DFT results

At the r2SCAN meta-GGA level, an Ag atom occupying an W site in amorphous W4N (unweighted average over sites) (remark: not checked against measurements; a learned potential made the glass) shows an E_sub with μ_Ag and μ_W set to the bulk elements of 1.74 eV.
At the rev-vdW-DF2 level, Ta in place of one Si atom in the top plane of the Si-terminated hexagonal MoSi2(10-11) surface (remark: this method missed its lab check on pure metals) shows a substitutional formation energy E_form (Ta supplied by solid tantalum, Si removed to solid silicon) of 1.19 eV and a segregation energy E_seg with respect to the same type of site at a depth of 4.5 Å (negative if this site is favoured) of -0.50 eV.
According to BEEF-vdW on rescaled rev-vdW-DF2 geometries, the RhAl(110) slab with one Mo atom substituted at the Al site 4.3 Å below its Al/Rh-terminated surface (remark: the same calculation in rev-vdW-DF2 missed its lab check on pure metals) has a substitutional formation energy E_form (Mo supplied by solid molybdenum, Al removed to solid aluminum) of 3.47 eV.
At the BEEF-vdW on rescaled rev-vdW-DF2 geometries level, substitutional Zn at the Mo site 2.4 Å below the Si-terminated Mo3Si(110) surface (remark: the same calculation in rev-vdW-DF2 missed its lab check on pure metals) shows a substitutional formation energy E_form (Zn supplied by solid zinc, Mo removed to solid molybdenum) of 1.50 eV and a segregation energy E_seg with respect to the same type of site at a depth of 4.1 Å (negative if this site is favoured) of -0.20 eV.
According to r²SCAN+rVV10 on rescaled rev-vdW-DF2 geometries, Rh(110) with one Rh atom 1.2 Å below the surface replaced by Al (remark: the same calculation in rev-vdW-DF2 missed its lab check on pure metals) has a substitutional formation energy E_form (Al supplied by solid aluminum, Rh removed to solid rhodium) of -2.25 eV.
According to rev-vdW-DF2, the Al3Sc(111) slab with one Ru atom substituted at the Al site 2.5 Å below its Al/Sc-terminated surface (remark: this method missed its lab check on pure metals) has a substitutional formation energy E_form (Ru supplied by solid ruthenium, Al removed to solid aluminum) of -0.03 eV and a segregation energy E_seg with respect to the same type of site at a depth of 4.9 Å (negative if this site is favoured) of 0.05 eV.
At the BEEF-vdW on rescaled rev-vdW-DF2 geometries level, Cl in place of one W atom 3.1 Å below the Si-terminated tetragonal WSi2(112) surface (Cl relaxes off the site) (remark: the same calculation in rev-vdW-DF2 missed its lab check on pure metals) shows a formation energy of substitutional Cl on the W site relative to HCl(g) − 1/2 H2(g) and W(s) of 5.43 eV and a segregation energy E_seg with respect to the same type of site at a depth of 5.1 Å (negative if this site is favoured) of -1.03 eV.
At the RPBE on rescaled rev-vdW-DF2 geometries level, Zn_Si in CsCl-type RuSi(110) (Ru/Si termination, site depth 2.1 Å) (remark: the same calculation in rev-vdW-DF2 missed its lab check on pure metals) shows a substitutional formation energy E_form (Zn supplied by solid zinc, Si removed to solid silicon) of 1.07 eV and a segregation energy E_seg with respect to the same type of site at a depth of 4.2 Å (negative if this site is favoured) of 0.27 eV.
At the rev-vdW-DF2 level, Cu(100) with one Cu atom 3.6 Å below the surface replaced by O (O shifts off the site during geometry optimization) (remark: this method missed its lab check on pure metals) shows a formation energy of substitutional O on the Cu site relative to H2O(g) − H2(g) and Cu(s) of 2.61 eV and a segregation energy E_seg with respect to the same type of site at a depth of 5.4 Å (negative if this site is favoured) of 0.06 eV.
According to rev-vdW-DF2, substitutional P at the Ir site 3.5 Å below the Si-terminated IrSi(011) surface (b < a < c setting) (remark: this method missed its lab check on pure metals; a whole plane shifted sideways, so it may depend on the slab's size) has a ΔE_sub (P from PH3(g) − 3/2 H2(g), Ir to Ir(s)) of 1.45 eV.
At the rev-vdW-DF2 level, Zn in place of one Mo atom 2.3 Å below the stepped Mo(321) surface (remark: this method missed its lab check on pure metals) shows a substitutional formation energy E_form (Zn supplied by solid zinc, Mo removed to solid molybdenum) of 0.67 eV and a segregation energy E_seg with respect to the same type of site at a depth of 4.0 Å (negative if this site is favoured) of 0.12 eV.
According to RPBE on rescaled rev-vdW-DF2 geometries, F in place of one Co atom 1.9 Å below the ferromagnetic Co(0001) surface (remark: the same calculation in rev-vdW-DF2 missed its lab check on pure metals) has a substitution energy with F referenced to HF(g) − ½ H2(g) and Co to ferromagnetic bulk Co of 3.49 eV and a segregation energy E_seg with respect to the same type of site at a depth of 4.0 Å (negative if this site is favoured) of 0.08 eV.
At the rev-vdW-DF2 level, Mo in place of one Zr atom 1.1 Å below the Si-terminated ZrSi2(021) surface (axes c < a < b) (remark: this method missed its lab check on pure metals) shows a substitutional formation energy E_form (Mo supplied by solid molybdenum, Zr removed to solid zirconium) of 1.31 eV and a segregation energy E_seg with respect to the same type of site at a depth of 4.6 Å (negative if this site is favoured) of -0.57 eV.
At the RPBE on rescaled rev-vdW-DF2 geometries level, the NiSi(111) slab with one H atom substituted at the Ni site 0.3 Å below its Ni/Si-terminated surface (axes b < a < c, H sits at the side of the vacancy, whose formation is included) (remark: the same calculation in rev-vdW-DF2 missed its lab check on pure metals) shows a substitution energy (H taken from gaseous ½ H2, Ni returned to ferromagnetic solid Ni) of 1.00 eV and a segregation energy E_seg with respect to the same type of site at a depth of 4.0 Å (negative if this site is favoured) of -1.49 eV.
At the RPBE on rescaled rev-vdW-DF2 geometries level, one F solute atom at a top-plane substitutional site of the Ir(211) stepped surface (F shifts off the site during geometry optimization) (remark: the same calculation in rev-vdW-DF2 missed its lab check on pure metals; metastable, as the impurity lies lower away from the site) shows a formation energy of substitutional F on the Ir site relative to HF(g) − 1/2 H2(g) and Ir(s) of 0.48 eV and a segregation energy E_seg with respect to the same type of site at a depth of 4.6 Å (negative if this site is favoured) of -4.17 eV.
At the r²SCAN+rVV10 on rescaled rev-vdW-DF2 geometries level, I in place of one Si atom in the top plane of the Si-terminated C49-TiSi2(021) surface (axes a < c < b, I relaxes off the site) (remark: the same calculation in rev-vdW-DF2 missed its lab check on pure metals; the real surface would probably be partly covered by its own adatoms) shows a formation energy of substitutional I on the Si site relative to HI(g) − 1/2 H2(g) and Si(s) of -1.85 eV and a segregation energy E_seg with respect to the same type of site at a depth of 5.4 Å (negative if this site is favoured) of -5.53 eV.
According to BEEF-vdW on rescaled rev-vdW-DF2 geometries, C substituting for one Si atom at a depth of 2.6 Å in Si-terminated RhSi(011) (MnP structure) (b < a < c setting) (remark: the same calculation in rev-vdW-DF2 missed its lab check on pure metals) has a ΔE_f(C_Si) vs. CH4(g) − 2 H2(g) and solid Si of 4.70 eV and a segregation energy E_seg with respect to the same type of site at a depth of 4.2 Å (negative if this site is favoured) of -0.35 eV.
According to BEEF-vdW on rescaled rev-vdW-DF2 geometries, a substitutional Al atom in the top layer of Ta(110) (remark: the same calculation in rev-vdW-DF2 missed its lab check on pure metals) has a substitutional formation energy E_form (Al supplied by solid aluminum, Ta removed to solid tantalum) of -0.84 eV and a segregation energy E_seg with respect to the same type of site at a depth of 4.6 Å (negative if this site is favoured) of -0.51 eV.
At the r²SCAN+rVV10 on rescaled rev-vdW-DF2 geometries level, W(100) with one W atom 3.1 Å below the surface replaced by N (N shifts off the site during geometry optimization) (remark: the same calculation in rev-vdW-DF2 missed its lab check on pure metals) shows a ΔE_sub (N from NH3(g) − 3/2 H2(g), W to W(s)) of 3.22 eV and a segregation energy E_seg with respect to the same type of site at a depth of 4.6 Å (negative if this site is favoured) of -0.06 eV.
According to PBEsol on r²SCAN geometries, Ti on Ru's site in amorphous Ru70Ta30 (mean over sites) (remark: not checked against measurements; a learned potential made the glass) has an E_sub with μ_Ti and μ_Ru set to the bulk elements of -0.61 eV.
According to rev-vdW-DF2, tin incorporated at one Al lattice site 5.4 Å beneath the Al3Ti(110) surface (Al-terminated) (remark: this method missed its lab check on pure metals) has an E_f(Sn_Al) with μ_Sn from solid α-Sn and μ_Al from solid Al of 0.37 eV.
According to RPBE on rescaled rev-vdW-DF2 geometries, the C_Cu defect 1.0 Å beneath the Al-terminated (001) surface of θ-CuAl2 (C shifts off the site during geometry optimization) (remark: the same calculation in rev-vdW-DF2 missed its lab check on pure metals) has a ΔE_f(C_Cu) vs. CH4(g) − 2 H2(g) and solid Cu of 2.80 eV and a segregation energy E_seg with respect to the same type of site at a depth of 3.5 Å (negative if this site is favoured) of -1.02 eV.
At the r²SCAN+rVV10 on rescaled rev-vdW-DF2 geometries level, a single As_Ru defect in the first atomic layer of Al/Ru-terminated RuAl(110) (remark: the same calculation in rev-vdW-DF2 missed its lab check on pure metals; the slab may have a lower magnetic state) shows a ΔE_sub (As from AsH3(g) − 3/2 H2(g), Ru to Ru(s)) of -1.59 eV and a segregation energy E_seg with respect to the same type of site at a depth of 4.2 Å (negative if this site is favoured) of -2.25 eV.
According to RPBE on rescaled rev-vdW-DF2 geometries, substitutional Cl at the Ta site 4.2 Å below the Si-terminated TaSi2(10-12) surface (Cl shifts off the site during geometry optimization) (remark: the same calculation in rev-vdW-DF2 missed its lab check on pure metals) has a formation energy of substitutional Cl on the Ta site relative to HCl(g) − 1/2 H2(g) and Ta(s) of 6.03 eV.
At the BEEF-vdW on rescaled rev-vdW-DF2 geometries level, substitutional Sb at a lattice site 0.8 Å below the stepped Ru(10-15) surface (remark: the same calculation in rev-vdW-DF2 missed its lab check on pure metals) shows a ΔE_sub (Sb from SbH3(g) − 3/2 H2(g), Ru to Ru(s)) of -2.72 eV and a segregation energy E_seg with respect to the same type of site at a depth of 3.9 Å (negative if this site is favoured) of -2.11 eV.
According to PBEsol on r²SCAN geometries, Ru on Cu's site in amorphous Cu50Ta50 (mean over sites) (remark: not checked against measurements; a learned potential made the glass; only 2 sites gave a value) has an E_sub with μ_Ru and μ_Cu set to the bulk elements of -0.59 eV.
According to r²SCAN+rVV10 on rescaled rev-vdW-DF2 geometries, antimony incorporated at one Si lattice site 1.5 Å beneath the CoSi2(111) surface (Si-terminated) (remark: the same calculation in rev-vdW-DF2 missed its lab check on pure metals; the thin clean slab is slightly more stable with its upper planes slid; metastable, as the impurity lies lower away from the site) has a ΔE_sub (Sb from SbH3(g) − 3/2 H2(g), Si to Si(s)) of 0.39 eV and a segregation energy E_seg with respect to the same type of site at a depth of 6.1 Å (negative if this site is favoured) of 0.01 eV.
At the BEEF-vdW on rescaled rev-vdW-DF2 geometries level, substitutional N at a top-layer Si site of the Si-terminated NbSi2(10-12) surface (N shifts off the site during geometry optimization) (remark: the same calculation in rev-vdW-DF2 missed its lab check on pure metals) shows a ΔE_sub (N from NH3(g) − 3/2 H2(g), Si to Si(s)) of 1.06 eV and a segregation energy E_seg with respect to the same type of site at a depth of 4.1 Å (negative if this site is favoured) of -2.22 eV.
At the RPBE on rescaled rev-vdW-DF2 geometries level, Ti substituting for one Ir atom at a depth of 4.4 Å in Al/Ir-terminated IrAl(110) (remark: the same calculation in rev-vdW-DF2 missed its lab check on pure metals) shows a substitutional formation energy E_form (Ti supplied by solid titanium, Ir removed to solid iridium) of 1.53 eV.
According to rev-vdW-DF2, N in place of one Ti atom 4.2 Å below the TiN(100) surface (N shifts off the site during geometry optimization) (remark: this method missed its lab check on pure metals; run without spin, though it may be magnetic) has a ΔE_sub (N from NH3(g) − 3/2 H2(g), Ti to Ti(s)) of 7.72 eV.
According to RPBE on r²SCAN geometries, an Pt atom occupying an Pd site in amorphous Pd78Cu6Si16 (unweighted average over sites) (remark: not checked against measurements; a learned potential made the glass) has an E_sub with μ_Pt and μ_Pd set to the bulk elements of 0.00 eV.
At the rev-vdW-DF2 level, Cu in place of one Al atom 2.4 Å below the Al(111) surface (remark: this method missed its lab check on pure metals) shows a substitutional formation energy E_form (Cu supplied by solid copper, Al removed to solid aluminum) of -0.06 eV and a segregation energy E_seg with respect to the same type of site at a depth of 4.7 Å (negative if this site is favoured) of 0.01 eV.